First-principles data

Calculations on TaVSb2O10 [Cm, monoclinic] with DFT-r2SCAN (remark: doubtful: it includes the strain energy of another functional's geometry) yield an energy of mixing from TaSbO5 and VSbO5 in the Pm structure of -3.793 meV/atom.